DFT results

compound, space group, theory, result
Ag5BiS4, "Immm, No. 71", r2SCAN with spin–orbit coupling, spin-splitting energy ΔE (VB) 0.00 meV; k-linear spin-splitting coefficient of the valence band 0.00 eV Å; spin splitting ΔCB 0.00 meV; conduction-band spin-splitting coefficient α 0.00 eV Å
K2PbBi2O6, "C2/m, No. 12", r2SCAN with spin–orbit coupling, spin-splitting energy ΔE (VB) 0.00 meV; k-linear spin-splitting coefficient of the valence band 0.00 eV Å; spin splitting ΔCB 0.00 meV; conduction-band spin-splitting coefficient α 0.00 eV Å
C12H14N2O6S, "C2/c, No. 15", r2SCAN with spin–orbit coupling, spin-splitting energy ΔE (VB) 0.00 meV; k-linear spin-splitting coefficient of the valence band 0.00 eV Å; spin splitting ΔCB 0.00 meV; conduction-band spin-splitting coefficient α 0.00 eV Å
C16H13ClOS, "Cc, No. 9", r2SCAN with spin–orbit coupling, spin-splitting energy ΔE (VB) 0.00 meV; spin splitting ΔCB 0.00 meV
C9H10N2O4S, "P2_1, No. 4", r2SCAN with spin–orbit coupling, spin-splitting energy ΔE (VB) 0.00 meV; spin splitting ΔCB 0.00 meV
C5H4O4, "Cmcm, No. 63", r2SCAN with spin–orbit coupling, spin-splitting energy ΔE (VB) 0.00 meV; k-linear spin-splitting coefficient of the valence band 0.00 eV Å; spin splitting ΔCB 0.00 meV; conduction-band spin-splitting coefficient α 0.00 eV Å
Ba2RhTaO6, "P6_3/mmc, No. 194", r2SCAN with spin–orbit coupling, spin-splitting energy ΔE (VB) 0.00 meV; k-linear spin-splitting coefficient of the valence band 0.00 eV Å; spin splitting ΔCB 0.00 meV; conduction-band spin-splitting coefficient α 0.00 eV Å
Pb2CdO2IBr, Cm, r2SCAN with spin–orbit coupling, spin-splitting energy ΔE (VB) 60 meV; k-linear spin-splitting coefficient of the valence band 0.50 eV Å; spin splitting ΔCB 21 meV
TiF4, I4/mmm, r2SCAN with spin–orbit coupling, spin-splitting energy ΔE (VB) 0.00 meV; k-linear spin-splitting coefficient of the valence band 0.00 eV Å; spin splitting ΔCB 0.00 meV; conduction-band spin-splitting coefficient α 0.00 eV Å
Rb2CeSc2S6, C2/m, r2SCAN with spin–orbit coupling, spin-splitting energy ΔE (VB) 0.00 meV; k-linear spin-splitting coefficient of the valence band 0.00 eV Å; spin splitting ΔCB 0.00 meV; conduction-band spin-splitting coefficient α 0.00 eV Å
NaBiWTeO8, "I-4, No. 82", r2SCAN with spin–orbit coupling, spin-splitting energy ΔE (VB) 72 meV; spin splitting ΔCB 390 meV
SrLuGe4N7, P63mc, r2SCAN with spin–orbit coupling, spin-splitting energy ΔE (VB) 0.00 meV; spin splitting ΔCB 0.00 meV
Ruddlesden-Popper K3Zn2F7, -, r2SCAN with spin–orbit coupling, spin-splitting energy ΔE (VB) 0.00 meV; k-linear spin-splitting coefficient of the valence band 0.00 eV Å; spin splitting ΔCB 0.00 meV; conduction-band spin-splitting coefficient α 0.00 eV Å
KAg2F3, "Cmc2_1, No. 36", r2SCAN with spin–orbit coupling, spin-splitting energy ΔE (VB) 0.00 meV; spin splitting ΔCB 0.00 meV
C12H14N2O2S2, "P-1, No. 2", r2SCAN with spin–orbit coupling, spin-splitting energy ΔE (VB) 0.00 meV; k-linear spin-splitting coefficient of the valence band 0.00 eV Å; spin splitting ΔCB 0.00 meV; conduction-band spin-splitting coefficient α 0.00 eV Å
C13H17FO2, "C2, No. 5", r2SCAN with spin–orbit coupling, spin-splitting energy ΔE (VB) 0.00 meV; spin splitting ΔCB 0.00 meV
Ba2CaAl2Sb4, "C2/m, No. 12", r2SCAN with spin–orbit coupling, spin-splitting energy ΔE (VB) 0.00 meV; k-linear spin-splitting coefficient of the valence band 0.00 eV Å; spin splitting ΔCB 0.00 meV; conduction-band spin-splitting coefficient α 0.00 eV Å
KSF5, "Pnma, No. 62", r2SCAN with spin–orbit coupling, spin-splitting energy ΔE (VB) 0.00 meV; k-linear spin-splitting coefficient of the valence band 0.00 eV Å; spin splitting ΔCB 0.00 meV; conduction-band spin-splitting coefficient α 0.00 eV Å
KSn3As3, Pnma, r2SCAN with spin–orbit coupling, spin-splitting energy ΔE (VB) 0.00 meV; k-linear spin-splitting coefficient of the valence band 0.00 eV Å; spin splitting ΔCB 0.00 meV; conduction-band spin-splitting coefficient α 0.00 eV Å
Cs2LiScCl6, "Fm-3m, No. 225", r2SCAN with spin–orbit coupling, spin-splitting energy ΔE (VB) 0.00 meV; k-linear spin-splitting coefficient of the valence band 0.00 eV Å; CB split-off energy 0.017 eV; spin splitting ΔCB 0.00 meV; conduction-band spin-splitting coefficient α 0.00 eV Å
Rb3TlTe2, "Ibam, No. 72", r2SCAN with spin–orbit coupling, spin-splitting energy ΔE (VB) 0.00 meV; k-linear spin-splitting coefficient of the valence band 0.00 eV Å; spin splitting ΔCB 0.00 meV; conduction-band spin-splitting coefficient α 0.00 eV Å
Sr4AsS2Cl, "I4/mmm, No. 139", r2SCAN with spin–orbit coupling, spin-splitting energy ΔE (VB) 0.00 meV; k-linear spin-splitting coefficient of the valence band 0.00 eV Å; spin splitting ΔCB 0.00 meV; conduction-band spin-splitting coefficient α 0.00 eV Å
AgGaAt4, "I-4, No. 82", r2SCAN with spin–orbit coupling, spin-splitting energy ΔE (VB) 5 meV; k-linear spin-splitting coefficient of the valence band 0.22 eV Å; spin splitting ΔCB 17 meV; conduction-band spin-splitting coefficient α 0.62 eV Å
Cs2TaSeBr5, I4mm, r2SCAN with spin–orbit coupling, spin-splitting energy ΔE (VB) 0.00 meV; spin splitting ΔCB 0.00 meV